Calculated properties

| crystal | symmetry | system | functional | cell volume per atom [Å^3/atom] |
|---|---|---|---|---|
| Ag8SF6 | #148 | (10-10)-plane biaxial strain: +0.5% | r²SCANh+SOC | 16.0 |
| Hf6CNO | P312 | -3% uniaxial strain along [1-100] | r2SCAN | 15.3 |